[rSCAN] As2Ta3 [P4/m, no. 83]: calculated band gap = 0.0 eV
[DFT (PBEsol)] alpha-Hg (remark: doubtful): mean Fermi velocity = 13.60 10⁵ m/s
[DFT (PBEsol)] Hf3MgN4 [I4/mmm, no. 139], +0.75% [001] uniaxial strain: volume = 11 Å³ per atom
[HSEsol] CaCoGe2Ni [I-4m2, no. 119]: density of states within about 0.2 eV of the Fermi level = 0.361 states/eV per atom, spin polarisation near the Fermi level = 9.23 %, largest spin moment on one atom = 1.560 μB